According to GW (G0W0@r²SCAN), the (010) surface of Sr2SiO4 (space group Fddd) (5.1 Å film) has a calculated Eg (direct) of 5.532 eV.

According to PBEsol+D3(BJ), AuAlS2 (space group C2/m) has a calculated energy gap of 1.42 eV.